Calculated properties

Compound & Symmetry & Theory & Average volume per atom [Å^3/atom] \\
\hline
Na₂Cu₂SeS & Pmmn & r2SCAN+rVV10 & 18.4 \\